1. Bi8Te3 (space group R-3m): r²SCAN+rVV10 formation energy -0.12 eV per atom
2. RbTbO2 (space group #166): r²SCANh formation energy -2.95 eV per atom
3. GdMn6Ge6 (space group #191): r2SCAN meta-GGA formation energy -0.27 eV per atom
4. SrV4O10 (space group P-1): r²SCAN+U formation energy -2.61 eV per atom
5. eta-manganese(II) nitride (space group #139): r2SCAN meta-GGA formation energy -0.58 eV per atom [experimental value: formation enthalpy = -191.6 kJ/mol (η, 298 K)]
6. LaNi2Al3 (space group Cmcm): r2SCAN meta-GGA formation energy -0.65 eV per atom
7. Ca3Al2As4 (space group #15): HSE06 hybrid DFT formation energy -1.08 eV per atom
8. ScTi2Al5 (space group P4/mmm): DFT (PBEsol) formation energy -0.41 eV per atom
9. zircon-type tantalum borate: rev-vdW-DF2 formation energy -2.85 eV per atom
10. Ga2Si2O7 (space group #14): r²SCAN+rVV10 formation energy -2.62 eV per atom
11. Hf3C2As (space group P63/mmc): r²SCAN+rVV10 formation energy -1.16 eV per atom
12. Dy2O2(CO3) (space group Cmcm): HSE06 hybrid DFT formation energy -2.95 eV per atom
13. LaNi2B2 (space group #15): r2SCAN meta-GGA formation energy -0.48 eV per atom
14. ordered Ga0.875Al0.125As (space group #216): r²SCAN+rVV10 formation energy -0.46 eV per atom
15. ZnZrCl6 (space group #163): r²SCAN+rVV10 formation energy -1.88 eV per atom
16. rubidium hexahydroxostannate (space group #148): r²SCAN+rVV10 formation energy -1.48 eV per atom